DFT results

Tl2CdMoF6 (Fm-3m, #225) / r²SCAN+U / mean Bader basin volume (Tl): 29.4 Å³ / mean Bader basin volume (Cd): 16.8 Å³ / mean Bader basin volume (Mo): 12.5 Å³ / mean Bader basin volume (F): 14.2 Å³
La2PdAu (Amm2, #38) / r²SCAN / mean Bader basin volume (La): 23.7 Å³ / mean Bader basin volume (Pd): 28.8 Å³ / mean Bader basin volume (Au): 30.8 Å³
LaRhCuSn2 (P2_1/m, #11) / r²SCAN / mean Bader basin volume (La): 23.1 Å³ / mean Bader basin volume (Rh): 23.0 Å³ / mean Bader basin volume (Cu): 17.1 Å³ / mean Bader basin volume (Sn): 22.9 Å³
BiF5 (C2/c, #15) / r²SCAN+rVV10 / mean Bader basin volume (Bi): 12.0 Å³ / mean Bader basin volume (F): 15.4 Å³
ScNiP (P21/m) / r²SCAN / mean Bader basin volume (Sc): 10.0 Å³ / mean Bader basin volume (Ni): 12.7 Å³ / mean Bader basin volume (P): 18.7 Å³
C22H26F6N6O8PtS2 (P-1, #2) / r²SCAN+rVV10 / mean Bader basin volume (N): 13.7 Å³ / mean Bader basin volume (H): 5.5 Å³ / mean Bader basin volume (Pt): 20.7 Å³ / mean Bader basin volume (C): 9.2 Å³ / mean Bader basin volume (O): 16.8 Å³ / mean Bader basin volume (S): 4.8 Å³
PdSnF6 (P-31c, #163) / r²SCAN / mean Bader basin volume (Pd): 14.8 Å³ / mean Bader basin volume (Sn): 9.3 Å³ / mean Bader basin volume (F): 14.3 Å³
InICl2 (P-1, #2) / r²SCAN+rVV10 / mean Bader basin volume (In): 14.9 Å³ / mean Bader basin volume (I): 45.7 Å³ / mean Bader basin volume (Cl): 31.8 Å³
Ba2IrZn (R3m, #160) / r²SCAN+rVV10 / mean Bader basin volume (Ba): 46.1 Å³ / mean Bader basin volume (Ir): 32.9 Å³ / mean Bader basin volume (Zn): 19.0 Å³
TaAuAl (I4mm, #107) / r²SCAN / mean Bader basin volume (Ta): 18.0 Å³ / mean Bader basin volume (Au): 22.2 Å³ / mean Bader basin volume (Al): 9.2 Å³
GaNb4Te8 (R3m, #160) / r²SCAN+rVV10 / mean Bader basin volume (Ga): 18.3 Å³ / mean Bader basin volume (Nb): 16.0 Å³ / mean Bader basin volume (Te): 33.6 Å³
Ba2Ag3Zn2 (C2/m, #12) / r²SCAN / mean Bader basin volume (Ba): 29.0 Å³ / mean Bader basin volume (Ag): 27.0 Å³ / mean Bader basin volume (Zn): 23.8 Å³
Ca3Ni6PtC2 (R-3m, #166) / r²SCAN / mean Bader basin volume (Ca): 12.5 Å³ / mean Bader basin volume (Ni): 13.5 Å³ / mean Bader basin volume (Pt): 24.8 Å³ / mean Bader basin volume (C): 8.7 Å³
C2H8Cl2MnN4O2 (Iba2, #45) / r²SCAN+rVV10 / mean Bader basin volume (Mn): 10.7 Å³ / mean Bader basin volume (C): 3.8 Å³ / mean Bader basin volume (O): 14.6 Å³ / mean Bader basin volume (N): 16.3 Å³ / mean Bader basin volume (H): 3.0 Å³ / mean Bader basin volume (Cl): 30.2 Å³
V6GaAs (Pm-3, #200) / r²SCAN / mean Bader basin volume (V): 11.8 Å³ / mean Bader basin volume (Ga): 16.7 Å³ / mean Bader basin volume (As): 18.6 Å³
Na2MnRh2S6 (C2/m, #12) / r²SCAN / mean Bader basin volume (Na): 9.4 Å³ / mean Bader basin volume (Mn): 9.3 Å³ / mean Bader basin volume (Rh): 14.0 Å³ / mean Bader basin volume (S): 25.4 Å³
La5Sn2Ge (Pbam) / r²SCAN / mean Bader basin volume (La): 28.0 Å³ / mean Bader basin volume (Sn): 45.0 Å³ / mean Bader basin volume (Ge): 38.3 Å³
HfTiRuRh (P4mm) / r²SCAN / mean Bader basin volume (Hf): 12.8 Å³ / mean Bader basin volume (Ti): 9.6 Å³ / mean Bader basin volume (Ru): 20.5 Å³ / mean Bader basin volume (Rh): 20.3 Å³
NiPd3Cu6 (P2_1/m, #11) / r²SCAN / mean Bader basin volume (Ni): 11.4 Å³ / mean Bader basin volume (Pd): 15.5 Å³ / mean Bader basin volume (Cu): 11.0 Å³
Tb2Mg (I4/mmm, #139) / r²SCAN / mean Bader basin volume (Tb): 29.7 Å³ / mean Bader basin volume (Mg): 27.7 Å³
HgGa2Po4 (I-4, #82) / r²SCAN+rVV10 / mean Bader basin volume (Hg): 31.1 Å³ / mean Bader basin volume (Ga): 21.0 Å³ / mean Bader basin volume (Po): 42.2 Å³
C16H12BClN2 (P2_1, #4) / r²SCAN+rVV10 / mean Bader basin volume (C): 10.7 Å³ / mean Bader basin volume (H): 6.3 Å³ / mean Bader basin volume (B): 2.3 Å³ / mean Bader basin volume (N): 14.7 Å³ / mean Bader basin volume (Cl): 29.4 Å³
La8Au2C (C2/m, #12) / r²SCAN / mean Bader basin volume (La): 32.6 Å³ / mean Bader basin volume (Au): 37.4 Å³ / mean Bader basin volume (C): 19.3 Å³
Ti3C (Immm) / r²SCAN / mean Bader basin volume (Ti): 14.5 Å³ / mean Bader basin volume (C): 14.9 Å³
RbInSiTe4 (P2_1/m, #11) / r²SCAN+rVV10 / mean Bader basin volume (Rb): 30.8 Å³ / mean Bader basin volume (In): 22.7 Å³ / mean Bader basin volume (Si): 15.6 Å³ / mean Bader basin volume (Te): 47.2 Å³
Ba2PtSn2 (C2/m, #12) / r²SCAN / mean Bader basin volume (Ba): 30.1 Å³ / mean Bader basin volume (Pt): 31.1 Å³ / mean Bader basin volume (Sn): 35.4 Å³
V2Cr2C3 (C2/m, #12) / r²SCAN / mean Bader basin volume (V): 8.6 Å³ / mean Bader basin volume (Cr): 10.3 Å³ / mean Bader basin volume (C): 10.3 Å³
Li2PbHfF8 (I-4, #82) / r²SCAN / mean Bader basin volume (Li): 3.2 Å³ / mean Bader basin volume (Pb): 19.7 Å³ / mean Bader basin volume (Hf): 9.2 Å³ / mean Bader basin volume (F): 14.2 Å³
Ba2Bi2Se5 (Ima2) / r²SCAN+rVV10 / mean Bader basin volume (Ba): 29.0 Å³ / mean Bader basin volume (Bi): 28.0 Å³ / mean Bader basin volume (Se): 39.4 Å³
LaZrGe (I4/mmm) / r²SCAN / mean Bader basin volume (La): 26.8 Å³ / mean Bader basin volume (Zr): 20.0 Å³ / mean Bader basin volume (Ge): 31.2 Å³
LiNbO3 (C2/c, #15) / r²SCAN / mean Bader basin volume (Li): 3.2 Å³ / mean Bader basin volume (Nb): 9.2 Å³ / mean Bader basin volume (O): 15.9 Å³
KMnFeCl6 (P312, #149) / r²SCAN+U+rVV10 / mean Bader basin volume (K): 21.6 Å³ / mean Bader basin volume (Mn): 11.2 Å³ / mean Bader basin volume (Fe): 9.2 Å³ / mean Bader basin volume (Cl): 31.8 Å³